Simulation summary

## Nb6IrAl(100) slab (space group Pm-3, no. 200)
DFT (r2SCAN) results
γ_surf: 2.5 J m⁻²